Computed values

HfO2, recoiling O atom, monoclinic baddeleyite structure, axes a < b < c, β = 99°, bonded to 3 Hf, 192-atom cell at 0 K, kicked along [-0.48 0.21 1], 46° from pointing at a bonded neighbour, on a line that passes 1.1 Å from the O atom 2.5 Å ahead; r²SCAN molecular dynamics; maximum kinetic energy of any atom other than the PKA at a recoil energy of 35.7 eV 4.8 eV; maximum kinetic energy of any atom other than the PKA at a recoil energy of 42.8 eV 7.6 eV; maximum kinetic energy of any atom other than the PKA at a recoil energy of 51.4 eV 10.8 eV; maximum kinetic energy of any atom other than the PKA at a recoil energy of 61.6 eV 13.3 eV; maximum kinetic energy of any atom other than the PKA at a recoil energy of 74 eV 14.4 eV